{"compound": "(110) PdBi2 surface", "space_group": "Fm-3m, #225", "system": "9.5 Å film", "method": "r²SCAN+SOC", "WF [eV]": 4.15}
{"compound": "(100) AlZn2BaGe surface", "space_group": "I4mm, #107", "system": "11.1 Å film", "method": "GGA-PBEsol", "WF [eV]": 3.43}
{"compound": "(010) Au2NiLa surface", "space_group": "Cmcm, #63", "system": "14.6 Å film", "method": "r²SCAN", "WF [eV]": 2.60}
{"compound": "Zr4RhGe", "space_group": "I422", "system": "(100) surface, 13.1 Å film", "method": "HISS+SOC", "WF [eV]": 3.10}
{"compound": "YbRu2Ge2", "space_group": "I4/mmm", "system": "(100) surface, 4.2 Å film", "method": "LDA", "WF [eV]": 4.59}
{"compound": "HfTiN2", "space_group": "R-3m", "system": "(11-20) surface, 7.7 Å film", "method": "r²SCAN+SOC", "WF [eV]": 3.09}
{"compound": "Pt4Rh", "system": "(110)-oriented film, about 9 Å thick ({210} on the underlying cubic axes), with Pd for the outermost Pt", "method": "HLE17", "WF [eV]": 5.62}
{"compound": "SrIrIn2", "system": "(001) film, about 8 Å thick, with Cd for the outermost In", "method": "HSEsol", "WF [eV]": 3.61}
{"compound": "MgLaIrSi2", "space_group": "I-4m2", "system": "(100) surface, 6.2 Å film", "method": "HSE06", "WF [eV]": 3.70}
{"compound": "(110) Al5NiPd4 surface", "space_group": "P4/mmm, #123", "system": "4.2 Å film", "method": "BEEF-vdW", "WF [eV]": 4.96}
{"compound": "(100) TlAuS2 surface", "space_group": "P4/mbm, #127", "system": "14.8 Å film", "method": "GGA-PBEsol", "WF [eV]": 5.01}
{"compound": "(110) AuPt2Fe surface", "space_group": "P4/mmm, #123", "system": "5.9 Å film", "method": "v2-sregTM", "WF [eV]": 5.20}
{"compound": "(010) Zn3Pd8P2 surface", "space_group": "Cmmm, #65", "system": "12.7 Å film", "method": "GGA-PBEsol", "WF [eV]": 5.13}
{"compound": "HfRhGe", "space_group": "P-62m", "system": "(10-10) surface, 11.3 Å film", "method": "HSE06", "WF [eV]": 3.93}
{"compound": "BaZn2AlSn", "space_group": "I4mm", "system": "(100) surface, 4.6 Å film", "method": "rMS-RPBEl", "WF [eV]": 3.22}
{"compound": "TaS2", "system": "point defect Bi_S in a sheet, 1 in 24", "method": "r²SCAN+SOC", "remark": "doubtful", "WF [eV]": 5.05}